DFT-r2SCAN predicts that CsCl-type LiPd [Pm3̄m] has a density of states within about 0.2 eV of the Fermi energy of 0.287 states/eV per atom and a mean Fermi speed of 8.609 10⁵ m/s. DFT-PBE gives tetragonal BaCaNb₂O₆ [P4/mmm] (remark: doubtful) a density of states within about 0.2 eV of the Fermi energy of 0.248 states/eV per atom. PW91 predicts that orthorhombic tantalum digermanide [Fddd] has a density of states within about 0.2 eV of the Fermi energy of 0.397 states/eV per atom. DFT-PBEsol gives cubic BaSrNb₂O₆ [Fm3̄m] ((001) plane strained biaxially by -2.25%) a density of states within about 0.2 eV of the Fermi energy of 0.233 states/eV per atom. DFT (LDA) gives tetragonal BaPd₂As₂ [P4/mmm] a density of states within about 0.2 eV of the Fermi energy of 0.410 states/eV per atom. DFT-PBEsol predicts that rhombohedral Zr₃TeSe₃S₂ [R3] (at the lattice parameters of Pt₃TeSe₃S₂) has a density of states within about 0.2 eV of the Fermi energy of 0.283 states/eV per atom. DFT-PBE predicts that WMoCu3Al3 [Pmm2] has a density of states within about 0.2 eV of the Fermi energy of 0.520 states/eV per atom. DFT-PBE gives CoPd2NiGe4 [Pm] (at 6 GPa) a density of states within about 0.2 eV of the Fermi energy of 0.298 states/eV per atom. DFT-PBE gives tetragonal V₈CO [P4/mmm] (6 GPa) a density of states within about 0.2 eV of the Fermi energy of 1.263 states/eV per atom. WC gives hexagonal cobalt disilicide [P6/mmm] a density of states within about 0.2 eV of the Fermi energy of 0.991 states/eV per atom, a mean Fermi speed of 3.602 10⁵ m/s and a maximum atom-resolved spin moment of 0.000 μB. DFT-PBEsol gives hexagonal Ti₄InAlN₂ [P6̄m2] (+2.4% biaxial (112̄0) strain at constant perpendicular cell length) a density of states within about 0.2 eV of the Fermi energy of 0.520 states/eV per atom, a strain energy per atom of 17.34 meV per atom and an average in-plane stress (tensile positive) of 8.249 GPa. DFT (LDA) gives hexagonal indium monoselenide [P6₃mc] a density of states within about 0.2 eV of the Fermi energy of 0.401 states/eV per atom. DFT-r2SCAN predicts that rhombohedral Nb₂CSi [R3̄m] has a density of states within about 0.2 eV of the Fermi energy of 0.603 states/eV per atom and a mean Fermi speed of 4.640 10⁵ m/s. DFT-PBE predicts that C15 ScNi₂ has a density of states within about 0.2 eV of the Fermi energy of 0.765 states/eV per atom. DFT-PBEsol predicts that CaCu5-type LaCo₅ [P6/mmm] (remark: doubtful) has a density of states within about 0.2 eV of the Fermi energy of 1.548 states/eV per atom. PBE+D3(BJ) predicts that monoclinic TiSnNbTe₆ [Cm] (remark: doubtful) has a density of states within about 0.2 eV of the Fermi energy of 0.431 states/eV per atom. DFT-PBEsol predicts that monoclinic CoNiGeSi [P2₁/m] has a density of states within about 0.2 eV of the Fermi energy of 0.378 states/eV per atom. optB86b-vdW gives monoclinic Ru₂CuAl₆ [C2/m] a density of states within about 0.2 eV of the Fermi energy of 0.218 states/eV per atom. DFT (LDA) predicts that orthorhombic AuGaH₄ [Cmmm] has a density of states within about 0.2 eV of the Fermi energy of 0.043 states/eV per atom. r2SCAN+rVV10 gives trigonal CuZnO₂ [P3m1] (12 GPa) a density of states within about 0.2 eV of the Fermi energy of 0.580 states/eV per atom and a mean Fermi speed of 2.427 10⁵ m/s. LAK predicts that cubic TaNb [Pm3̄m] (4 GPa) has a density of states within about 0.2 eV of the Fermi energy of 1.392 states/eV per atom and a mean Fermi speed of 5.578 10⁵ m/s. DFT-PBE predicts that monoclinic HfTaNb₂N₄ [C2/m] (+2% strain along [100], no Poisson relaxation) has a density of states within about 0.2 eV of the Fermi energy of 0.313 states/eV per atom, a strain energy per atom of 5.739 meV per atom and an applied uniaxial stress (σ > 0 for tension) of 8.412 GPa. DFT (LDA) gives PbAl2CGe [P3m1] a density of states within about 0.2 eV of the Fermi energy of 0.237 states/eV per atom. r2SCAN+rVV10 gives rhombohedral AgCuPdSn [R3m] a density of states within about 0.2 eV of the Fermi energy of 0.310 states/eV per atom. PBE+SOC gives PtAg3CuAl3 [P4mm] a density of states within about 0.2 eV of the Fermi energy of 0.283 states/eV per atom. PW91 predicts that B1 tantalum carbide has a density of states within about 0.2 eV of the Fermi energy of 0.323 states/eV per atom and a mean Fermi speed of 9.412 10⁵ m/s. DFT-PBEsol gives hexagonal HfMoN₂ [P6̄m2] a density of states within about 0.2 eV of the Fermi energy of 0.285 states/eV per atom and a mean Fermi speed of 2.370 10⁵ m/s. DFT-PBEsol predicts that MgSnN2 [P-6m2] (remark: doubtful) has a density of states within about 0.2 eV of the Fermi energy of 0.050 states/eV per atom. LAK predicts that orthorhombic PtPdSi₂ [Pmc2₁] has a density of states within about 0.2 eV of the Fermi energy of 0.234 states/eV per atom. rev-vdW-DF2 predicts that monoclinic TaPtSe₄ [P2/m] has a density of states within about 0.2 eV of the Fermi energy of 0.549 states/eV per atom. DFT-PBEsol gives marcasite-type cobalt diantimonide (-3% biaxial (010) strain at constant perpendicular cell length) a density of states within about 0.2 eV of the Fermi energy of 0.270 states/eV per atom, a strain energy per atom of 33.93 meV per atom and an average in-plane stress (tensile positive) of -9.874 GPa. RPBE+D3 gives In2Sb2SeTe5 [Cm] a density of states within about 0.2 eV of the Fermi energy of 0.246 states/eV per atom.